Calculated properties

Calculations on Co2PtCu [P4mm, No. 99] with DFT (PBEsol) yield a ΔHf of 0.02 eV per atom. Calculations on Pb3Hg2S5 [I4/mmm, No. 139] with DFT (r2SCAN) yield a computed minimum vertical band gap of 0.983 eV. Calculations on Al5PtPd2 [I4/mmm, No. 139] with HISS yield a lowest Γ-point phonon frequency excluding acoustic modes (imaginary reported as negative) of 63.81 cm^-1. Calculations on NS3F [Pc, No. 7] with PET-MAD-S 1.6+D3(BJ) (machine-learned potential) (remark: without LO-TO splitting) yield a highest Γ-point phonon frequency of 1124 cm^-1. With WC, we obtain for ordered Mg0.2Hg0.2Zn0.6S [Imm2, No. 44] (in the unit cell of MgHgZn3Se5) a CBM effective mass of 0.13 m0. Calculations on GaAlSe3 [Cmc2_1, No. 36] (+2.4% biaxial strain in (010), no Poisson relaxation) with r²SCAN+D3(BJ) yield an avg. NN distance rNN of 2.439 Å, a shortest Al–neighbor distance in the first coordination shell of 2.539 Å and a longest Al bond length in the first coordination shell of 2.691 Å. With DFT (r2SCAN), we obtain for Fe2Mn2Pd3 [R3m, No. 160] (remark: not the ground state) a near-Fermi-level density of states (DOS, window half-width ≈ 0.2 eV) of 0.524 states/eV per atom, a spin polarization near the Fermi level of -44.17 % and a largest local spin magnetic moment μ_spin of 3.850 Bohr magnetons. With DFT (r2SCAN), we obtain for Pb3CdSnTe5 [R-3m, No. 166] (R3m-type order, 14% pairs of dissimilar atoms) a computed band gap of 0.46 eV. Calculations on C12H12Se4 [C2/m] (at 4.5 GPa) with HSE06+D3 yield a ρ_calc of 2.861 g/cm³, an avg. NN distance rNN of 1.241 Å and a mean distance between the Se site and its first-shell neighbors of 1.848 Å. Calculations on Cu4Rh [I4/m, No. 87] with DFT (r2SCAN) yield a computed band gap of 0.00 eV. Calculations on MnCoFe2 [P4/mmm, No. 123] (+1.5% [001] uniaxial strain) with DFT (PBEsol) yield a cell volume per atom of 10.8 Å³/atom. Calculations on Hg4PbSe4Te [Imm2, No. 44] with HSEsol yield a computed minimum vertical band gap of 0.395 eV.